Simulation summary

* tetragonal Co$_{4}$Al$_{3}$Sn in No. 123: LDA volume 11.8 Å³ per atom
* Sc4CuRuAg4 in Cmmm: r²SCAN volume 17.8 Å³ per atom